First-principles data

At the r2SCAN with HSE06 band edges level, the Ag_i defect in diamond (C) (remark: a lower state may be missing; not converged with the cell's size; such peaks were too low in GaN) shows an emission peak if radiative (electron capture at charge +1) of 2.30 eV. According to PBE0-D3(BJ), the gas-phase reaction Al(CH3CH(CH2)CH3)2(CH3) → AlH(CH3CH(CH2)CH3)(CH3) + CH3C(CH2)CH3 (remark: the same calculation in ωB97M-V missed its lab check) has a reaction enthalpy at 298 K of 113.1 kJ/mol and a reaction entropy at 298 K and 1 bar of 174 J/(mol K). According to RPBE, Al self-diffusion along the Σ19 (331)[1-10] symmetric tilt grain boundary in fcc Al (remark: the same calculation in r2SCAN missed its lab check; may depend on the cell's width) has a migration barrier of the Al self-interstitial (along [11-6]) of 0.50 eV. According to rev-vdW-DF2, the surface reaction Ta(CH3)3_ads → Ta(CH3)2_ads + CH3_ads on TaSi2(10-12), Si termination has a Ta-C distance in the transition state (breaking bond) of 3.57 Å, a magnitude of the transition state's imaginary frequency (rigid slab) of 100 cm-1, a net Bader charge on the adsorbate in the transition state of -0.03 e and a zero-point correction to the forward barrier of -0.04 eV. At the HSE06 hybrid DFT level, an interstitial Ni atom located within the sheet of suspended monolayer GaSe shows a most stable charge with Fermi level in mid gap of 0.00 e, a highest stable charge of 1 e and a lowest stable charge of 0.00 e. According to harmonic transition-state theory on optB88-vdW//rev-vdW-DF2, the reaction Ru(PF3)5* → Ru(PF3)4* + PF3* on Ru(0001) precovered with 7.5 O per nm² (1.59 nm² cell) (remark: the same calculation in rev-vdW-DF2 missed its lab check on clean surfaces' barriers) has a log10 of the forward rate constant in s⁻¹ (200 °C) of 3.8, a log10 of the forward rate constant in s⁻¹ (300 °C) of 5.3, a log10 of the forward rate constant in s⁻¹ (400 °C) of 6.4 and a log10 of the reaction probability per collision from the gas (300 °C, if the layer doesn't block it) of -4.6. At the one-shot HSE06 on r2SCAN+rVV10 orbitals and geometries level, an unsupported (001) nanosheet comprising 2 cationic layers of m-Hf0.5Zr0.5O2 (P21/c) (alternating planes of hafnium and zirconium, lateral lattice allowed to relax, areas as originally cut, pristine surfaces) (remark: not checked against measurements; the film left that phase as it relaxed, and what it became depends on the search) shows an excess energy per surface area (mean of both faces, relative to the crystal) of 0.707 J/m² and an energy relative to the bulk monoclinic (P21/c) phase of 586.8 meV per cation. According to transition-state theory on optB88-vdW//r2SCAN+rVV10, the reaction [CH3O3S]* + HfCp(NMe2)3 → NMe2* + [CH3O3S]Hf(C5H5)(NMe2)2 (HfCp(NMe2)3 = (cyclopentadienyl)tris(dimethylamido)hafnium) at a full inhibitor layer of methanesulfonic acid (bound by MeSO3H → CH3SO3* + ½ H2; 5.4 per nm²) on bare Cu(111) (1.48 nm² cell, gas at 10 Pa) (remark: not checked against measurements; a surface atom is drawn up, over an unknown barrier; an inhibitor lifts off the surface, over an unknown barrier; from a constrained structure, not a true saddle; the reference layer relaxed to a lower form; with estimated vibrations) has a log10 of the rate constant of the reaction from the adsorbed state in s⁻¹ (250 °C) of -2.9. At the optB88-vdW//r2SCAN+rVV10 level, the reaction Ru(dmbd)(CO)3 → C9H9O3Ru* + H* (by C-H scission; Ru(dmbd)(CO)3 = tricarbonyl(2,3-dimethylbutadiene)ruthenium) on clean Pt(111) (1.07 nm² surface unit cell) (remark: r2SCAN+rVV10 missed its lab check on barriers; its electronic state is in doubt; the adsorbed molecule has a nearly broken bond) shows an activation barrier (from the adsorbed state) of 0.67 eV. At the transition-state theory on r2SCAN+rVV10 level, the reaction [C4H10O2Si]H* + MoCl5 → [C4H10O2Si]MoCl4* + HCl at a full inhibitor layer of butyltrihydroxysilane (bound by Si(nBu)(OH)3 + H* → SiC4H11O2* + H2O; 2.8 per nm²) on amorphous SiO2 surface with an OH density of 4.1 nm⁻² (1.45 nm² slab cell, gas phase at 10 Pa) (remark: not checked against measurements; an unconfirmed saddle; one patch of a glass that a learned potential made; the slab has a lower form; with estimated vibrations) shows a Arrhenius activation energy of the reaction from the adsorbed state (400 °C) of 0.98 eV, a log10 of the prefactor of the reaction from the adsorbed state in s⁻¹ (400 °C) of 13.2, a log10 of the rate constant of the reaction from the adsorbed state in s⁻¹ (400 °C) of 5.9, a log10 of the reverse rate constant in s⁻¹ (400 °C) of 8.4 and a log10 of the reaction probability per collision (400 °C) of -3.5. At the r2SCAN on r2SCAN+rVV10 geometries level, a surface Ni atom (bonded to 6 Al and 4 Ni, and to Mo of the adsorbate; 0.3 Å below the adsorbate-free surface's top heavy atom) beside intact adsorbed MoO2Cl2 on pristine NiAl(110) (surface concentration Γ = 1.08 nm⁻²) shows a Bader charge of Ni (ground state) of -1.88 e and a Bader charge of Ni (with the core hole, counting its charge) of -1.25 e. According to DD-r2SCAN, the S_O defect in monoclinic HfO2 (P2_1/c, No. 14) (O site in a shell of 3 Hf, mean radius 2.08 Å, charge states +2 and +1 with net moments of 0 μB and 1 μB respectively) (remark: it has rearranged away from the named sites; a lower electronic state was found; one charge is never the lowest (negative U); such barriers missed their lab check, and real ones can be far lower) has a Marcus capture barrier (electron capture at charge +2) of 0.17 eV. At the rev-vdW-DF2 level, the surface reaction RhCl3(ads) + Al(ads) → RhCl2(ads) + AlCl(ads) on Al/Rh-terminated RhAl(110) (remark: this method missed its lab check; a lower minimum lies just before the saddle; no saddle was found on the path; the top lies below the separated reactants or products) shows an energy of the proposed path's top above the separately adsorbed reactants of -0.47 eV. According to r2SCAN+rVV10, Zn/Ti co-substituted wurtzite AlN with cation-site fractions of 8.33% Zn and 8.33% Ti (zero external stress, random alloy modelled by one Al40Zn4Ti4N48 SQS, no domain walls) (remark: this method missed its lab check) has a piezoelectric constant d33 of 7.2 pm/V, a piezoelectric constant d31 of -2.7 pm/V, a piezoelectric constant d15 of -2.4 pm/V and a piezoelectric constant d33,f of a clamped film (along c) of 5.24 pm/V. According to B2GP-PLYP-D3(BJ)//ωB97X-D3(BJ), the gas-phase dissociative electron attachment e⁻ + InMe(OEt) → InMe⁻ + OEt (remark: not checked against measurements; a structure keeps a stray imaginary mode) has a thermochemical threshold energy at 0 K of 1.73 eV. At the r2SCAN+rVV10 level, the reaction Si3H8(g) + H* → SiH3* + Si2H6(g) (exchange with a surface group; the two bonds swap partners) at a surface Ge atom on H-covered Ge(110) (surface cell area 1.36 nm²) (remark: not checked against measurements; a lower path may exist) shows an activation barrier (from the adsorbed state) of 2.15 eV, a transition-state energy (relative to the separated reactants) of 1.81 eV, a reverse barrier (from the adsorbed products) of 2.36 eV and an overall barrier (largest rise from any state to a later one, desorption included) of 2.15 eV.